tetragonal TaAs (I41md), free-standing (001) slab, 1.17 nm thick,, 8 atomic layers, unlike faces with the top one Ta-terminated, with 8.4 H atoms/nm² adsorbed in an ordered layer on the top face; r2SCAN (remark: not checked against measurements; for the clean film: magnetic here, unlike the bulk, perhaps spuriously); adsorption energy per H atom relative to ½ H2 (negative = bound, no ZPE): -0.95 eV
hexagonal MoP (P-6m2), free-standing (11-20) slab, 1.13 nm thick,, 7 atomic layers, with 5.6 H atoms/nm² adsorbed in an ordered layer on the top face; RPBE on rescaled r2SCAN geometries (remark: not checked against measurements); adsorption energy per H atom relative to ½ H2 (negative = bound, no ZPE): -0.44 eV